When the (100) surface of KMgAs in P4/nmm (9.2 Å film) is calculated with HSE06@PBE, the electron affinity is 2.41 eV.
When a sheet of CrCl3 is calculated with r2SCAN meta-GGA, the electron affinity is 4.94 eV.
We ran PBE+D3(BJ) on the (001) surface of CuP2 in P21/c (13.9 Å film) and found that its electron affinity is 5.19 eV.
When rutile GeO2(100) surface in P4_2/mnm, no. 136 (film thickness 4.5 Å) is calculated with HSE06 hybrid DFT, the electron affinity is 5.79 eV.
We ran DFT (PBEsol) on In3AsSb2(010) surface in Imm2, no. 44 (film thickness 6.8 Å) and found that its electron affinity is 4.53 eV.
Measurements on InN (P63mc) find an electron affinity of 5.8 eV (approximate). When the (10-10) surface of wurtzite InN in P63mc (9.3 Å film) is calculated with PBEsol+D3, the electron affinity is 4.74 eV.
We ran PBE+D3(BJ) on a sheet of BiSc3SeTe5 in Cm, no. 8 (2-layer) (remark: doubtful) and found that its electron affinity is 4.20 eV.
We ran r2SCAN+D4 on KAg2AsO4(100) surface in I-42m, no. 121 (film thickness 8.8 Å) and found that its electron affinity is 4.43 eV.
We ran DFT (PBEsol) on CdZnSSe(11-20) surface in R3m, no. 160 (film thickness 4.1 Å) and found that its electron affinity is 3.67 eV.
When Sc5GaN6(100) surface in C2/m, no. 12 (film thickness 13.5 Å) is calculated with DFT (PBE), the electron affinity is 3.26 eV.
Experimentally, GaN (wurtzite, P63mc) has an electron affinity of 4.2 eV. When the (110) surface of zinc-blende GaN in F-43m (4.8 Å film) is calculated with DFT (PBE), the electron affinity is 4.34 eV.
When cubic BAs(110) surface (film thickness 8.5 Å) is calculated with HSE03, the electron affinity is 4.53 eV.
We ran HSE06@PBE on the (11-20) surface of MgCdSe2 in R3m (10.8 Å film) and found that its electron affinity is 3.81 eV.
When InGaAl2S6(010) surface in Cm, no. 8 (film thickness 7.4 Å) is calculated with HSE06@PBE, the electron affinity is 4.39 eV.
We ran HSE06@PBE on HfSnS4(110) surface in Imma, no. 74 (film thickness 10.4 Å) and found that its electron affinity is 4.99 eV.
When the (11-20) surface of InGaPSb in P3m1 (4.2 Å film) is calculated with DFT (PBE), the electron affinity is 3.83 eV.